With r2SCAN molecular dynamics, we obtain for the recoil ejection of Ti(OH) from the surface of hydroxylated anatase TiO2(001), with 4.7 terminal OH per nm² (kick along the outward normal to the group Ti(OH) as a whole, which has 4 Ti-O bonds to the surface and whose Ti lies 2.25 Å below the highest atom, 1.28 nm² cell at 0 K) (remark: not checked against measurements) an estimated final outward KE of escaped TiO(OH) following a recoil of 16.73 eV of 0.84 eV and an estimated final outward KE of escaped TiO(OH) following a recoil of 24.38 eV of 8.95 eV.
With rev-vdW-DF2, we obtain for a parallel two-layer stack with HfSe<sub>2</sub> (AbC) below and MgBr<sub>2</sub> (BcA) above (sites lettered from the bottom, anions in capitals, strained to a common lattice) (remark: not checked against measurements) a valence band edge referenced to the upper vacuum level of -5.674 eV and an energy of the conduction band bottom with the top-side vacuum level set to zero of -5.066 eV.
Calculations on an O atom (of a hydroxyl; neighbours Ga at 1.83 Å (which has 4 O), Ga at 1.94 Å (4 O); H at 1.006 Å; 1.01 Å from the defect) at interstitial H (charge +1; as a hydroxyl; nearest metals Ga at 2.3 Å, Ga at 2.4 Å, Ga at 2.4 Å, Ga at 2.5 Å and Ga at 2.9 Å) in Ga<sub>2</sub>O<sub>3</sub> with an amorphous structure (1 eV broadening, energy scale calibrated to ZnO's measured peak) with LAK with a full core hole on r2SCAN geometries (remark: such values missed their lab check; a learned potential made the glass) yield an O K-edge onset energy (σ = 0.25 Mb) of 534.14 eV, an O K-edge XAS intensity-weighted average energy (IWAE, 528–548 eV) of 540.02 eV and an E<sub>peak</sub> of the O K-edge absorption (single peak) of 539.9 eV.
With r2SCAN, we obtain for the Ca–Ga complex (Ca<sub>Al</sub>–Ga<sub>Al</sub>) in α-alumina (R-3c, no. 167) (charge -1) a Bader partial charge q on one aluminum atom lying 2.7 Å from the defect center of 2.52 e, a Bader partial charge q on one aluminum atom lying 2.8 Å from the defect center of 2.52 e, a Bader partial charge q on one oxygen atom lying 3.0 Å from the defect center of -1.62 e, a Bader partial charge q on one oxygen atom lying 3.1 Å from the defect center of -1.65 e, a Bader partial charge q on one oxygen atom lying 3.2 Å from the defect center of -1.58 e and a Bader partial charge q on one oxygen atom lying 3.4 Å from the defect center of -1.63 e.
With PW6B95-D3(BJ)//ωB97X-D3(BJ), we obtain for the post-reaction complex of the gas-phase protolysis Hf(CH<sub>3</sub>O)<sub>4</sub> + CH<sub>3</sub>SH → Hf(CH<sub>3</sub>O)<sub>3</sub>(CH<sub>3</sub>S) + CH<sub>3</sub>OH (singlet) (remark: not checked against measurements) a 298 K enthalpy referenced to the isolated reactants of -7.8 kJ mol⁻¹.
With PBEsol on r2SCAN+rVV10 geometries, we obtain for Ruddlesden-Popper Sr4Ti3O10 with 2 Ca for Sr in 2 formula units (lowest arrangement found, stress-free, space group Pc, the ideal Ruddlesden-Popper cell's axes a ≤ b) (remark: not checked against measurements; the Ruddlesden-Popper cell can't hold tilts that may lower it) a mean Z*<sub>aa</sub>(Ti) of 6.95 e, a bb component of the Born effective charge tensor averaged over Ti sites of 6.95 e, a site-averaged BEC of Ti along c of 6.16 e, a mean Z*<sub>aa</sub>(O) of -3.06 e, a bb component of the Born effective charge tensor averaged over O sites of -3.06 e and a site-averaged BEC of O along c of -2.91 e.
Calculations on SiH<sub>2</sub>Cl<sub>2</sub> on the bare Si(111) (2×2) adatom–rest-atom surface (coverage 0.65 per nm², reacted: split into SiH2Cl (on Si) and Cl (on Si), 1 Si-Cl bond opened) with r2SCAN+rVV10 (remark: this method missed its lab check; other products may be lower) yield an energy change on reactive adsorption of the gas-phase molecule (negative if exothermic) of -2.10 eV.
Calculations on the reaction Y* + 3 F* + HBr(g) → Y vacancy + YF2Br(g) + HF(g) at a top Y atom (originally bonded to 8 F) on YF<sub>3</sub> (010) (1.66 nm² cell) with rev-vdW-DF2//r2SCAN+rVV10 (remark: r2SCAN+rVV10 missed its lab check on which materials etch) yield a ΔE<sub>overall</sub> per atom removed of 5.63 eV.